| compound | space group | system | functional | remark | result |
|---|---|---|---|---|---|
| quadruple perovskite EuCu3Mn4O12 | - | substitutional Bi on the Mn site, 1 in every 8 substituted | GGA-PBEsol | not the ground state | a-axis length 7.317 Å; average nearest-neighbor distance at the 6-coordinate dopant site 2.164 Å; lattice volume change on a per-atom basis 5.533 % |
| orthorhombic Ti4Ru3Cu | #69 | - | r²SCAN | - | a-axis length 6.139 Å; unit cell dimension b 8.672 Å; lattice constant c 17.36 Å; density 8.023 g/cm³; mean nearest-neighbor separation 2.653 Å; mean nearest-neighbour (NN) distance of copper for a coordination number of 8 2.658 Å |